α-quartz SiO₂(0001) surface with 9.7 geminal OH groups per nm², etch step (*O)SiF3 + CHF3(g) → *OCHF2 + SiF4(g) (CHF3 breaking the last Si-O back bond; once the site has reacted with 1 HF), 1.44 nm² cell by HSE06-D3(BJ)//r2SCAN+rVV10 => calculated E_gap (thin slab, incl. surface states, before reaction) 7.45 eV, pre-reaction highest occupied energy level of the slab with respect to vacuum -9.12 eV, position of the slab's lowest empty level prior to reaction, with the vacuum level set to zero -1.67 eV, calculated E_LUMO − E_HOMO of the reacted thin slab (surface states counted, any gas product removed) 7.45 eV, vacuum-referenced energy of the slab's highest occupied state after reaction and desorption of any volatile product -8.96 eV, position of the slab's lowest empty electronic level after the step and loss of any gaseous product (vacuum level set to zero) -1.51 eV
NH₂/H-terminated Si(100)-(2×1) (one of each per dimer, all NH₂ on one side of the row), etch step (*Si)2(*SiH)Si(NH2) + HF(g) → (*Si)(*SiH)SiF(NH2) + *SiH (HF breaking the Si-Si back bond), 1.18 nm² cell by HSE06-D3(BJ)//r2SCAN+rVV10 (remark: its k-points omit Γ, so the gap may be too wide; the product has a lower form) => calculated thin-slab energy gap with the products still on the surface, taking surface states into account 2.11 eV